DFT results

C5H4CuN3O (Pnma, No. 62); HSE06 hybrid DFT; computed bandgap energy 2.16 eV
ScCo2NiC (P4/mmm, No. 123); r2SCAN meta-GGA; EFG tensor eigenvalue Vzz for Sc -0.48 ×10²¹ V/m²; asymmetry parameter of the electric field gradient at Sc 0.00; magnitude of the Sc quadrupole coupling constant 2.57 MHz; highest nuclear quadrupole resonance frequency of scandium 0.551 MHz; EFG tensor eigenvalue Vzz for Co 4.38 ×10²¹ V/m²; asymmetry parameter of the electric field gradient at Co 0.36
K2LiVF6 (Fm-3m, No. 225); r2SCAN+U; K 3p orbital occupancy per atom 6.0; centroid of the occupied K 3p PDOS (E_VBM = 0) -12.51 eV; V 3d orbital occupancy per atom 2.9; centroid of the occupied V 3d PDOS (E_VBM = 0) -2.45 eV; F 2p orbital occupancy per atom 5.7; centroid of the occupied F 2p PDOS (E_VBM = 0) -4.61 eV
AgUBr6 (P-31m, No. 162); r2SCAN+rVV10; on-site magnetic moment m_U 1.21 Bohr magnetons; on-site magnetic moment m_Br -0.05 Bohr magnetons